Q: What does RPBE-D3//r2SCAN+rVV10 give for iPrOH adsorbed on fluorinated monoclinic HfO2(-111), with 18.3 F per nm² (coverage 0.76 per nm², intact) (remark: not checked against measurements; the surface is metastable, as it has a lower form; a bond of the surface opens)?
A: The E_ad (negative values indicate attraction to the surface) is -1.05 eV.

Task: estimate the RPBE on rescaled rev-vdW-DF2 geometries result for subsurface hydrogen occupying an interstitial position in Pd(111) (1.7 H atoms/nm², most stable site 2.15 to 4.3 Å deep) (remark: the same calculation in rev-vdW-DF2 missed its lab check on pure metals).
Answer: absorption energy per H atom with respect to H2 gas (negative when exothermic) 0.06 eV and E − E(H on surface) 0.49 eV

Task: estimate the rev-vdW-DF2 result for substitutional Al on the B site next to V_N in suspended monolayer h-BN (remark: not checked against measurements).
Answer: formation energy when neutral (from fcc Al, α-B and N2 gas) 7.23 eV

Q: What does PBE0-D3(BJ) give for the gas-phase reaction InMe2(NHEt) → InMe2(NH2) + C2H4 (remark: not checked against measurements)?
A: The H_TS − H_reactants at 298 K, single step is 252.4 kJ mol⁻¹ and the molar entropy of activation for one step at 298 K and 1 bar is -1 J/(mol K).

Q: What does PBEsol on HSE06 geometries give for a Si–F defect pair (Si_Ga–F_i) in InGaZnO4 in P2/m (Ga and Zn ordered in rows, charge +1, spin 1/2, about C1 symmetry, nucleus: F with 1 Ga at 1.84 Å and 1 Zn at 1.95 Å, part of the defect, 2.29 Å from the atom with the most spin) (remark: a lower, rearranged state exists)?
A: The net unpaired spin inside the atomic Voronoi polyhedron is 0.043 electrons.

Task: estimate the vdW-DF2 result for TiN(111) with 1 ML NH on the next N sites and adsorbed F2 (coverage 1.08 per nm², reacted: split into 2 × F (on Ti), 1 F-F bond opened) (remark: not checked against measurements; an idealized termination).
Answer: reactive adsorption energy from the gas (negative if exothermic) -7.62 eV

Q: What does RPBE//rev-vdW-DF2 give for CH4 adsorbed on Ni/Si-terminated NiSi(010) (axes b < a < c) (remark: the same calculation in rev-vdW-DF2 missed its lab check)?
A: The adsorption energy, with more negative values meaning stronger binding is 0.08 eV.

Task: estimate the r2SCAN+rVV10 result for SnBr4(ads) on clean Cu(111) (coverage 1.14 per nm², reacted: split into SnBr2 (on Cu) and 2 × Br (on Cu), 2 Br-Sn bonds opened) (remark: this method missed its lab check).
Answer: reactive adsorption energy from the gas (negative if exothermic) -4.36 eV

Q: What does PBEsol give for a lone ruthenium adatom on a pseudomorphic Ir monolayer film on Rh(111) (remark: not checked against measurements; functionals disagree on its spin; the added element's arrangement is assumed)?
A: The hopping diffusion barrier E_hop along the lowest-barrier direction is 0.324 eV.

Q: What does HSE06 ΔSCF on r2SCAN geometries give for As on Si's site next to a vacancy of O in α-quartz SiO2 in P3221 (charge -1, atom: O with 1 Si at 1.61 Å and 1 As at 1.83 Å, 1.8 Å from the defect) (remark: such values missed their lab check)?
A: The O 1s core-level shift relative to the perfect crystal is -1.99 eV.

Q: What does r2SCAN+rVV10 give for wurtzite Al0.67Sc0.33N containing 16.7 at.% boron relative to total cations ((0001) film at -3% biaxial strain, one quasi-random Al24Sc16B8N48 cell, lowest unconstrained path found for polarization reversal in 48 formula units) (remark: not checked against measurements; the path passes a structure below both polar states)?
A: The ferroelectric switching barrier is 22.6 meV per formula unit.

Q: What does HSE06 give for Y_Al in an amorphous-Al2O3 stack between Mo(110) electrodes carrying 6.2×10¹⁴ additional O per cm² (2.4 Å from the electrode's outer plane at interface 1, at a site bonded to 5 O, 8.9×10¹³ per cm²) (remark: one site in one model)?
A: The Bader electron transfer from the defect to the electrode is 0.08 and the yttrium Bader charge is 2.15 e.